Computed values

formula  space group  case  functional  remark  ionization potential [eV]
(0001) rhombohedral KScO<sub>2</sub> surface  R-3m  terminated by half a plane of K, with O beneath, from the bulk band edges  HSE06  The ionisation energy lies outside the usual range, so it may be wrong; The electron affinity lies outside the usual range, so it may be wrong  1.6
double perovskite Ba₂CoMoO₆(110) surface  -  2 O termination above Ba₂CoMoO₂, from the bulk band edges  r2SCAN+U  -  5.8
(110) tetragonal Sr<sub>2</sub>CoN<sub>2</sub> surface  I4/mmm  Sr<sub>2</sub>CoN<sub>2</sub>-terminated, with Sr<sub>2</sub>CoN<sub>2</sub> beneath, from the bulk band edges  r²SCAN  -  3.6
La2(SO4)3  C2/c  (100) surface, ending in half a plane of O over S, from the bulk band edges  HSE06  -  10.3
(10-17) rhombohedral La<sub>2</sub>OSeF<sub>2</sub> surface  R-3m  F-terminated, with O beneath, from the bulk band edges  HSE06  -  5.7
(210) rock-salt SrS surface  Fm-3m  SrS-terminated, with SrS beneath, from the bulk band edges  r2SCAN+rVV10  -  4.9
(210) orthorhombic KNOF<sub>2</sub> surface  Pnma  F-terminated, with N beneath, from the bulk band edges  HSE06  -  8.3
(001) α-Cu(IO<sub>3</sub>)<sub>2</sub> surface  -  I-terminated, with O and O beneath, from the bulk band edges  HSE06  -  7.1
(01-1) triclinic Hf<sub>2</sub>MoO<sub>6</sub> surface  P-1  O-terminated, with O and Hf<sub>2</sub>MoO<sub>2</sub> beneath, from the bulk band edges  r2SCAN+U  -  6.4
(100) orthorhombic BaCu(SeO<sub>3</sub>)<sub>2</sub> surface  Pmn2<sub>1</sub>  Cu-terminated, with 2 O beneath, from the bulk band edges  HSE06  -  7.3
BaNb8O14  Pbam  (110) surface, ending in half a plane of Ba2O2 over Nb, from the bulk band edges  HSE06  -  4.0
(100) monoclinic Ca<sub>2</sub>MnTa<sub>2</sub>O<sub>8</sub> surface  C2/c  terminated by half a plane of Mn, with O beneath, from the bulk band edges  r2SCAN+U  -  5.2
(11-20) rhombohedral SrGe<sub>7</sub>P<sub>12</sub> surface  R-3  Ge-terminated, with P beneath, from the bulk band edges  r²SCAN  -  4.9
Ba2P7Cl  P21/m  (010) surface, ending in half a plane of P over P, Ba2P3Cl, P, 2 P and P, from the bulk band edges  HSE06  -  5.1
(001) orthorhombic Sb<sub>4</sub>Se<sub>3</sub>S<sub>3</sub> surface  Pmc2<sub>1</sub>  Se-terminated, with Sb beneath, from the bulk band edges  r2SCAN+rVV10  -  5.3
(102) tetragonal Ba<sub>3</sub>Sn<sub>2</sub> surface  P4<sub>3</sub>2<sub>1</sub>2  Ba-terminated, with Ba and 2 Ba beneath, from the bulk band edges  HSE06  -  2.3